DFT results

According to transition-state theory on rev-vdW-DF2//r²SCAN+rVV10, tetrakis(dimethylamido)zirconium adsorbed on a full inhibitor layer of (dimethylamino)trimethylsilane (bound by SiMe3(NMe2) → SiC5H14N* + ½ H2; 2.0 per nm²) on clean W(110) (in-plane cell area 1.48 nm², pressure of the gas 10 Pa) (remark: not checked against measurements; with estimated vibrations) has a log10 of the equilibrium site occupancy (fraction of sites) by the intact molecule at 250 °C, neglecting reactions of -10.3.

At the transition-state theory on optB88-vdW//r²SCAN+rVV10 level, HfCl4 adsorbed on a full inhibitor layer of benzenethiol (bound by PhSH → C6H5S* + ½ H2; 5.4 per nm²) on clean Cu(111) (in-plane cell area 1.48 nm², pressure of the gas 10 Pa) (remark: not checked against measurements; with estimated vibrations) shows a log10 of the equilibrium site occupancy (fraction of sites) by the intact molecule at 250 °C, neglecting reactions of -8.8.

According to transition-state theory on ωB97M-V//r²SCAN+rVV10, dimethylbis(methylcyclopentadienyl)hafnium adsorbed on a full inhibitor layer of bis(dimethylamino)dimethylsilane (bound by SiMe2(NMe2)2 + H* → SiC4H12N* + C2H7N; 2.1 per nm²) on amorphous SiO₂ with 4.1 OH/nm² (in-plane cell area 1.45 nm², pressure of the gas 10 Pa) (remark: not checked against measurements; one patch of a glass that a learned potential made; the slab has a lower form; with estimated vibrations) has a log10 of the equilibrium site occupancy (fraction of sites) by the intact molecule at 250 °C, neglecting reactions of -5.6.

According to transition-state theory on rev-vdW-DF2//r²SCAN+rVV10, MoCl5 adsorbed on a full inhibitor layer of acetic acid (bound by AcOH + OH* → C2H3O2* + H2O; 6.7 per nm²) on amorphous HfO2 with 6.7 OH per nm² (1.19 nm² cell, gas at 10 Pa) (remark: not checked against measurements; one patch of a glass that a learned potential made; with estimated vibrations) has a log10 of the equilibrium site occupancy (fraction of sites) by the intact molecule at 400 °C, neglecting reactions of -6.6.

At the transition-state theory on rev-vdW-DF2//r²SCAN+rVV10 level, (cyclopentadienyl)tris(dimethylamido)hafnium adsorbed on a full inhibitor layer of trichloro(propyl)silane (bound by Si(nPr)Cl3 → SiC3H7Cl* + 2 Cl*; 1.3 per nm²) on clean Ru(0001) (in-plane cell area 1.57 nm², pressure of the gas 10 Pa) (remark: not checked against measurements; with estimated vibrations) shows a log10 of the equilibrium site occupancy (fraction of sites) by the intact molecule at 250 °C, neglecting reactions of 0.0.

At the transition-state theory on r²SCAN+rVV10 level, (2,4-dimethylpentadienyl)(ethylcyclopentadienyl)ruthenium adsorbed on a full inhibitor layer of bis(dimethylamino)dimethylsilane (bound by SiMe2(NMe2)2 → SiC4H12N* + C2H6N*; 1.1 per nm²) on bare TiN(100) (1.78 nm² cell, gas at 10 Pa) (remark: not checked against measurements; its electronic state is in doubt; with estimated vibrations) shows a log10 of the equilibrium site occupancy (fraction of sites) by the intact molecule at 250 °C, neglecting reactions of -8.7.

At the transition-state theory on ωB97M-V//r²SCAN+rVV10 level, bis(ethylcyclopentadienyl)ruthenium adsorbed on a full inhibitor layer of acetic acid (bound by AcOH + OH* → C2H3O2* + H2O; 4.5 per nm²) on hydroxylated m-ZrO₂(-111) with 4.5 bridging OH/nm² (in-plane cell area 1.33 nm², pressure of the gas 10 Pa) (remark: not checked against measurements; with estimated vibrations) shows a log10 of the equilibrium site occupancy (fraction of sites) by the intact molecule at 250 °C, neglecting reactions of -4.5.

According to transition-state theory on r²SCAN+rVV10, MoO2Cl2 adsorbed on a full inhibitor layer of chlorotrimethylsilane (bound by SiMe3Cl → SiC3H9* + Cl*; 2.0 per nm²), less one molecule per cell, on clean Mo(110) (in-plane cell area 1.54 nm², pressure of the gas 10 Pa) (remark: not checked against measurements; with estimated vibrations) has a log10 of the equilibrium site occupancy (fraction of sites) by the intact molecule at 400 °C, neglecting reactions of 0.0.

At the transition-state theory on ωB97M-V//r²SCAN+rVV10 level, tricarbonyl(trimethylenemethane)ruthenium adsorbed on a full inhibitor layer of 1,2,4-triazole (bound by triazole + NH2* → C2H2N3* + NH3; 3.4 per nm²), less one molecule per cell, on amorphous Si3N4 with 4.3 NH2 and 4.3 NH per nm² (1.16 nm² cell, gas at 10 Pa) (remark: not checked against measurements; one patch of a glass that a learned potential made; the slab has a lower form; with estimated vibrations) shows a log10 of the equilibrium site occupancy (fraction of sites) by the intact molecule at 250 °C, neglecting reactions of -6.2.

At the transition-state theory on rev-vdW-DF2//r²SCAN+rVV10 level, 1,3-dimethylimidazol-2-ylidene adsorbed on amorphous Al2O3 with 7.2 OH per nm² (1.11 nm² cell, gas at 10 Pa) (remark: not checked against measurements; one patch of a glass that a learned potential made; the slab has a lower form) shows a log10 of the equilibrium site occupancy (fraction of sites) by the intact molecule at 250 °C, neglecting reactions of 0.0.